First-principles data

hybrid DFT (HSE06) gives the O interstitial near the SiO2/4H-SiC(11-20) interface (0.8 Å deep in the amorphous SiO2 measured from interface #1, number of Si bonds 2 for charge 0 e and 2 for charge -2 e) (remark: one site in one model; a metastable level; its rebonding leaves an atom further out short of a bond; the defect moves or rebonds away from this site; its depth differs with its charge; this method missed its lab check) a transition level above valence band of 4H-SiC (0/-1) of 2.28 eV, a transition level below conduction band of 4H-SiC (0/-1) of 0.85 eV, a transition level above valence band of amorphous SiO2 (0/-1) of 4.67 eV and a transition level below conduction band of amorphous SiO2 (0/-1) of 2.80 eV.